DFT results

r2SCAN molecular dynamics run on (2×1)-reconstructed silicon (100) surface with one chlorine atom bonded to each dimer atom, one impact of a neutral 25 eV Ar atom, incident along the normal, aimed at a point 0.1 Å from the middle of the widest gap between the top atoms, on a line that passes 1.90 Å from Si 1.2 Å below the top and 0.15 Å from Si 2.5 Å below the top, slab at 0 K, at the moment of the greatest force on the projectile (remark: the slab is thin for this impact; one trajectory, not a mean) finished: depth of the incident particle beneath the highest host atom (negative when above) = 1.07 Å
RPBE//rev-vdW-DF2 run on reaction Ir(MeCp)(cod)* → Ir(MeCp)* + cod* on Ir(211), cod: 1,5-cyclooctadiene (remark: this method puts whole depositions too far uphill) finished: ΔE_rxn (species adsorbed separately) = -2.03 eV
r2SCAN+rVV10 run on rutile-phase TiO2 containing 1 Al in place of Ti and 1 F in place of O per 8 formula units, fully strained (110) epilayer on RuO2, lowest-energy configuration sampled, SG Cm (remark: not checked against measurements) finished: ECoN(Ti) = 5.4, greatest distance of any Ti atom from its ideal site = 0.24 Å, greatest distance of any O atom from its ideal site = 0.06 Å, greatest distance of any F atom from its ideal site = 0.12 Å
r2SCAN+rVV10 run on perovskite-phase SrTiO3 with Ga occupying 1 of the Ti sites and F occupying 1 of the O sites in 4 formula units, most stable configuration found, stress-free, Pm symmetry (remark: not checked against measurements) finished: ECoN(Ti) = 5.8, greatest distance of any Ti atom from its ideal site = 0.17 Å, average length of the bonds to gallium = 1.965 Å, smallest nearest-neighbor distance around Ga = 1.917 Å, ECoN(Ga) = 5.9, greatest distance of any Ga atom from its ideal site = 0.08 Å
HSE06 run on boron nitride (BN) (F-43m, #216), iron replacing boron, ground-state configuration in each charge state (remark: not checked against measurements) finished: diagonal component of the isotropic elastic dipole tensor, P11 = P22 = P33 (charge state +1, EF at VBM, positive for lattice expansion) = 19.0 eV
ωB97X-D3(BJ) run on gaseous NbO2Br⁺, doublet, cation of: bromodioxoniobium finished: Hirshfeld charge on Nb = 1.25 e, least positive oxygen partial atomic charge (Hirshfeld) = -0.21 e, max. Hirshfeld charge on one O atom = -0.09 e, Hirshfeld charge on Br = 0.05 e, spin population (Hirshfeld) of the niobium atom = -0.10, minimum Hirshfeld spin population on any O atom = 0.19
r2SCAN+rVV10 run on initially bare wurtzite ZnO(10-10) slab with 8.9 adsorbed HBr per nm², removal of one surface atom as ZnBr2(g), lateral cell area of 1.34 nm² (remark: not checked against measurements; a rebuilt layer, which a real surface needn't reach; an upper bound) finished: minimum removal energy over the sites sampled, any ligands coming from the surface = 2.34 eV
r2SCAN on r2SCAN+rVV10 geometries run on clean (0001) surface of ruthenium, surface Ru atom (bonded to 9 Ru, and to C and W of the adsorbate; level with the adsorbate-free surface's top heavy atom; one of 2 alike) beside reacted W(CO)6 (split into C5O5W (on Ru) and CO (on Ru)), 0.99 nm⁻² coverage (remark: other products may be lower) finished: ground-state partial charge on Ru from Bader analysis = -0.06 e, net Bader charge of the core-ionized ruthenium atom, core-hole charge included = -0.36 e, range of initial-state Ru 3d5/2 core-level shifts among like atoms (max − min) = 0.06 eV
r2SCAN+rVV10 run on pseudomorphic V/fcc-Co(100), 2 ML coverage finished: work function Φ = 5.17 eV, d_min(first layer–Co_sub) = 2.63 Å, first-layer Bader charge per atom = 0.42 e, top-layer spin magnetic moment per atom (Hirshfeld, absolute value) = 0.20 μB, εd − EF (top layer) = 0.74 eV
r2SCAN-D4//ωB97X-D3(BJ) run on the gas-phase dissociation GaMe3(OH2) → GaMe2(OH2) + CH3 (remark: not checked against measurements) finished: BDE(0 K) = 3.06 eV
transition-state theory on optB88-vdW//r2SCAN+rVV10 run on amorphous SiO2 surface with an OH density of 4.1 nm⁻², reaction O-[C4H12NSi]* + MoOCl4 → O-MoCl4(O[C4H12NSi])* at a full inhibitor layer of bis(dimethylamino)dimethylsilane (bound by SiMe2(NMe2)2 + H* → SiC4H12N* + C2H7N; 2.1 per nm²), lateral cell area 1.45 nm², under 10 Pa of gas (remark: not checked against measurements; one patch of a glass that a learned potential made; the adsorbed precursor is ionized, so this holds only at about one per cell; the product can fall back, so it assumes a further step that takes 1 s; the slab has a lower form; with estimated vibrations) finished: log10 of the site-normalised net rate (s⁻¹) at 250 °C, parallel reactions not considered = -12.5, log10 of the site-normalised net rate (s⁻¹) at 400 °C, parallel reactions not considered = -12.3, log10 of the site-normalised net rate (s⁻¹) at 550 °C, parallel reactions not considered = -12.6
a collision-limit estimate on CCSD(T)//PBE0-D3(BJ) run on gas-phase reaction WF5(NEt2) → WF5 + NEt2 (remark: not checked against measurements) finished: maximum possible log10 k∞ at 200 °C, k∞ in s⁻¹ = -14.5, maximum possible log10 k∞ at 300 °C, k∞ in s⁻¹ = -8.4, maximum possible log10 k∞ at 400 °C, k∞ in s⁻¹ = -4.1